ωB97M-V/SMD//B3LYP-D4 with no outer waters gives [B(H₃SiO₄)(OH)₃]- (solvent: water) (tetrahedral, singlet, ligand bound by 1 O, protonated at O ×3; ligand, in any protonation state: silicate) a WBI between B and the ligand's donor O of 0.73, a lowest B–OH WBI of 0.73 and a highest Wiberg bond index (WBI) between B and a hydroxide ligand of 0.81.